formula & symmetry & case & theory & remark & result \\
\hline
Mg$_{14}$NbSb & Amm2 & antimony-121 Mössbauer spectra & r²SCAN & - & Sb isomer shift δ (vs. InSb) -0.07 mm/s; electric quadrupole interaction parameter eQV_zz for antimony -4.12 mm/s; electric field gradient V$_{zz}$ at Sb 9.40 ×10²¹ V/m²; Sb quadrupolar asymmetry parameter η$_{Q}$ 0.25 \\
Hf$_{2}$IrPd & C2/m & iridium-193 Mössbauer spectra & r²SCAN & - & isomer shift at Ir nuclei with respect to a metallic Ir absorber 1.89 mm/s \\
NbAgZn$_{6}$ & P4/mmm & - & r²SCAN & - & imaginary part of the interband dielectric function at 0.5 eV 19; imaginary part of the interband dielectric function at 0.75 eV 25; imaginary part of the interband dielectric function at 1 eV 26; imaginary part of the interband dielectric function at 1.25 eV 24; imaginary part of the interband dielectric function at 1.5 eV 24; imaginary part of the interband dielectric function at 2 eV 21 \\
Ti$_{2}$FeNiPd$_{2}$Al$_{2}$ & P$\bar{4}$m2 & - & r²SCAN & - & Fermi-level density of states 0.55 per eV per atom \\
Sc5InGa2 & I4/mcm & - & r²SCAN & - & elastic constant C$_{11}$ 144 GPa; elastic constant C$_{12}$ 34.4 GPa; elastic constant C$_{13}$ 52.3 GPa; elastic constant C$_{33}$ 95.0 GPa; elastic constant C$_{44}$ 61.7 GPa; elastic constant C$_{66}$ 56.2 GPa \\
barium gadolinium niobate double perovskite & I4/m & - & r2SCAN shifted to the HSE06 gap & - & direct absorption onset at α = 1 μm⁻¹ 4.60 eV; computed absorption onset relative to the band gap 0.05 eV; direct absorption onset at α = 10 μm⁻¹ 5.21 eV; direct absorption coefficient at 589 nm 0.00 per μm; ideal PCE at 0.5 μm absorber thickness (direct transitions only) 0.0 % \\
ScHfCr$_{4}$ & F222 & - & r2SCAN+SOC & - & m$_{L}$(Cr) with spins along the c direction -0.034 μ_B; Cr orbital moment for magnetization along the b axis -0.033 μ_B \\
Sr$_{5}$As$_{4}$ & Cmce & - & r2SCAN+rVV10 shifted to the HSE06 gap & - & refractive index at 589 nm for light polarized along a 3.12; b-axis refractive index at 589 nm 3.10; n$_{c}$(589 nm) 3.25 \\
BaCuP$_{2}$O$_{7}$ & P$\bar{1}$ & - & r²SCAN & - & B/G 1.98; compressional wave velocity 5.00 km s⁻¹; transverse sound velocity 2.75 km s⁻¹; Debye sound velocity v$_{D}$ 3.06 km s⁻¹; characteristic Debye temperature Θ 388 K; minimal lattice thermal conductivity (k$_{min}$) 1.1 W m⁻¹ K⁻¹ \\
MnTaS4 & C2/m & - & r2SCAN+rVV10 & - & average Mn Bader charge 1.33 e; average Ta Bader charge 2.16 e; average S Bader charge -0.87 e \\
Sr$_{3}$Au$_{11}$ & Immm & - & r²SCAN & - & elastic constant C$_{11}$ 128 GPa; elastic constant C$_{12}$ 81.8 GPa; elastic constant C$_{13}$ 67.3 GPa; elastic constant C$_{22}$ 106 GPa; elastic constant C$_{23}$ 74.0 GPa; elastic constant C$_{33}$ 102 GPa \\
La5BiSe4 & Immm & - & r2SCAN+rVV10 & - & Fermi-level density of states 0.56 per eV per atom \\
Cs$_{3}$HoY$_{2}$Se$_{6}$ & C2/m & - & r2SCAN+rVV10 & 4f levels left out & energy above the ground-state hull 1 meV per atom; ρ 5.29 g/cm3 \\
Mn3ICl7 & Cm & - & r2SCAN+U+rVV10 & - & E$_{f}$ -1.24 eV/atom \\
V2Zn3 & I4/mmm & - & r²SCAN & - & electron occupation of the 3d subshell per vanadium atom 4.2; centroid of the occupied V 3d PDOS (E$_{F}$ = 0) -1.45 eV; electron occupation of the 3d subshell per zinc atom 10; centroid of the occupied Zn 3d PDOS (E$_{F}$ = 0) -7.48 eV \\
Ca$_{3}$Pt$_{2}$P$_{4}$ & C2/m & - & r²SCAN & - & Re(ε) at 633 nm 8.0; ε″(633 nm) 8.5 \\
SrIn$_{5}$ & P6/mmm & - & r²SCAN & - & modulus of elasticity in shear 13.5 GPa; E-modulus 36.1 GPa; Poisson's coefficient ν 0.34; ρ 6.59 g/cm3; B 36.2 GPa; A^U 0.70 \\
RuSi$_{2}$ & Cmce & - & HSE06 & - & computed band-gap energy 1.12 eV \\
NpN$_{2}$ & Fm$\bar{3}$m & - & r²SCAN & - & average Np Bader charge 2.40 e; average N Bader charge -1.20 e \\
Y3Ni19B10 & C2/m & - & r²SCAN & metallic, and in good metals electrons carry most of the heat & B/G 2.49; compressional wave velocity 6.62 km s⁻¹; transverse sound velocity 3.38 km s⁻¹; Debye sound velocity v$_{D}$ 3.79 km s⁻¹; characteristic Debye temperature Θ 522 K; minimal lattice thermal conductivity (k$_{min}$) 1.6 W m⁻¹ K⁻¹ \\
ZrTiMoRh & P4mm & - & r²SCAN & - & E$_{f}$ -0.47 eV/atom \\
TiVCP & P6$_{3}$mc & - & r²SCAN & - & product of resistivity and electron mean free path along the least favourable axis 31.6 ×10⁻¹⁶ Ω m² \\
C$_{17}$H$_{20}$O$_{3}$ & P$\bar{1}$ & - & r2SCAN+rVV10 & - & mean atoms-in-molecules (AIM) basin volume for C 8.7 Å^3; mean atoms-in-molecules (AIM) basin volume for H 6.6 Å^3; mean atoms-in-molecules (AIM) basin volume for O 16.8 Å^3 \\
Y$_{2}$RhPt & Amm2 & - & r²SCAN & - & electron occupation of the 4d subshell per yttrium atom 1.9; centroid of the occupied Y 4d PDOS (E$_{F}$ = 0) -2.57 eV; electron occupation of the 4d subshell per rhodium atom 8.5; centroid of the occupied Rh 4d PDOS (E$_{F}$ = 0) -2.17 eV; electron occupation of the 5d subshell per platinum atom 9.0; centroid of the occupied Pt 5d PDOS (E$_{F}$ = 0) -3.61 eV \\
MgZrIr & Pnma & - & r²SCAN & - & mean atoms-in-molecules (AIM) basin volume for Mg 6.0 Å^3; mean atoms-in-molecules (AIM) basin volume for Zr 14.6 Å^3; mean atoms-in-molecules (AIM) basin volume for Ir 33.7 Å^3 \\
Ce3PuN6 & P-1 & - & r2SCAN shifted to the HSE06 gap & - & long-wavelength refractive index 3.05; electronic dielectric constant 9.29; RI at 589 nm 3.69; long-wavelength refractive-index anisotropy 0.247; optical birefringence at 589 nm 0.376; direct absorption onset at α = 1 μm⁻¹ 2.04 eV \\
Ra$_{3}$Mo$_{2}$O$_{6}$N$_{2}$ & R$\bar{3}$m & - & r²SCAN & - & effective mass of electrons 1.40 m_e \\
ZrTi$_{2}$PdN & P4/mmm & - & r²SCAN & - & orbital-resolved DOS at E$_{F}$ for Zr 4d (eV⁻¹ per Zr atom) 0.50; orbital-resolved DOS at E$_{F}$ for Ti 3d (eV⁻¹ per Ti atom) 0.98; orbital-resolved DOS at E$_{F}$ for Pd 4d (eV⁻¹ per Pd atom) 0.23; orbital-resolved DOS at E$_{F}$ for N 2p (eV⁻¹ per N atom) 0.029 \\
CaRh5As2 & Immm & - & r²SCAN & - & ħω_p 3.62 eV; v$_{F}$,rms 3.75 ×10⁵ m/s; interconnect figure of merit ρλ 15.5 ×10⁻¹⁶ Ω m²; minimum plasma frequency 3.06 eV; max. plasma freq. 3.88 eV; resistivity–mean free path product along the best axis 14.0 ×10⁻¹⁶ Ω m² \\
GaCrTe$_{3}$ & Pnma & - & r2SCAN+rVV10 & - & Cr-site μ$_{spin}$ magnitude (incl. SOC) 3.18 μ_B; spin contribution to the total magnetic moment with SOC 3.01 μB per formula unit \\
MnPd$_{6}$Au$_{12}$ & R$\bar{3}$ & - & r²SCAN & - & average Mn Bader charge 1.03 e; average Pd Bader charge -0.01 e; average Au Bader charge -0.08 e \\
Sr$_{2}$Ir$_{2}$Al & Immm & - & r²SCAN & - & elastic constant C$_{44}$ 24.9 GPa; elastic constant C$_{55}$ 38.4 GPa; elastic constant C$_{66}$ 49.5 GPa \\